crystal, space group, case, theory, result
monoclinic ZnCdGe2O6, P21/c, -, r2SCAN, mass per unit volume 5.75 g/cm^3; decomposition energy (negative if stable) 17 meV atom⁻¹; atomization energy per atom 4.43 eV/atom
orthorhombic CaN6, Fddd, "gap: own, wavelength: 589, thickness: 500", r2SCAN with independent particles and r2SCAN's gap, high-frequency dielectric constant ε_∞ in the independent-particle approximation 4.02
monoclinic B4P4N4Se3, C2/m, -, r2SCAN, average volume per atom 21.2 A^3/atom
orthorhombic ordered Mg0.5Zn0.5O, Pna21, -, "r2SCAN, of the electrons alone, at long wavelengths", refraction index 1.839; birefringence Δn 0.022